Computed values

As measured, Cd(OH)2 (P-3m1) has a formation enthalpy of -560.7 kJ/mol (298 K, precipitate). Within r2SCAN+D4, Cd(OH)2 (Cmc21) is found to have a formation energy of -1.2 eV/atom.
Bi2ScInO6 (R3) was studied in r²SCAN, where its formation energy equals -2.0 eV/atom.
CaYTc4 (F-43m) was studied in GGA-PBE, where its formation energy equals 0.1 eV/atom.
Pb2Nd2O7 (Fd-3m) was studied in r²SCAN, where its formation energy equals -2.3 eV/atom.
Within r²SCAN, ordered Ga0.2Al0.8 (Cmcm) is found to have a formation energy of 0.0 eV/atom.
LiCu4As (Cmcm) was studied in r2SCAN+rVV10, where its formation energy equals -0.2 eV/atom.
Within r²SCAN, SnF3 (R-3) is found to have a formation energy of -2.6 eV/atom.
Within r²SCAN, La2AlO3N (I4mm) is found to have a formation energy of -3.0 eV/atom.
Within r2SCAN+rVV10, ordered IrTe1.75Se0.25 (P3m1) is found to have a formation energy of -0.3 eV/atom.
Within r2SCAN+rVV10, TlTe2 (I4/mmm) is found to have a formation energy of -0.1 eV/atom.
SrNiCd2 (Cmcm) was studied in r²SCAN, where its formation energy equals -0.2 eV/atom.
Ca3SbH(BH4)2 (Pmn2_1) (nonmagnetic calculation) was studied in r²SCAN, where its formation energy equals -0.6 eV/atom.
In the lab, Na2ZrCl6 (P-3m1) shows a formation enthalpy of -1835 kJ/mol, or -2.113 eV/atom (298 K). sodium hexachlorozirconate (Na2ZrCl6) (P2_12_12_1) was studied in r2SCAN+rVV10, where its formation energy equals -2.2 eV/atom.
Experiment gives KAlH4 (Pnma) a formation enthalpy of -183.7 kJ/mol (single crystal, 298 K). Within r²SCAN, potassium alanate (KAlH4) (Cmcm) is found to have a formation energy of -0.2 eV/atom.
Within HSE, CuAlSbCl (Pmm2) is found to have a formation energy of -0.3 eV/atom.
Within r²SCAN, Zr6Ni6TlPb5 (C222) is found to have a formation energy of -0.4 eV/atom.
Within r²SCAN, CaBi (P6_3/mmc) is found to have a formation energy of -0.8 eV/atom.
Within r²SCAN, RhHgCd (P4/mmm) is found to have a formation energy of -0.1 eV/atom.
GaOF (Pna2_1) was studied in r2SCAN+D4, where its formation energy equals -2.4 eV/atom.
LaY (P4/mmm) was studied in r²SCAN, where its formation energy equals 0.1 eV/atom.
Experiment gives Na3PO4 (P-421c) a formation enthalpy of -1917.4 kJ/mol, or -2.4841 eV/atom (298 K). trisodium phosphate (Na3PO4) (C2) was studied in r2SCAN+rVV10, where its formation energy equals -2.4 eV/atom.
LaPtGe (I4_1md) was studied in r2SCAN+rVV10, where its formation energy equals -1.2 eV/atom.
Li6Zr4S11 (P-1) was studied in r²SCAN, where its formation energy equals -1.7 eV/atom.
As measured, MgSe (Fm-3m) has a formation enthalpy of -272.3 kJ/mol (rocksalt, 298 K). rock-salt MgSe (Fm-3m) was studied in r²SCAN, where its formation energy equals -1.5 eV/atom.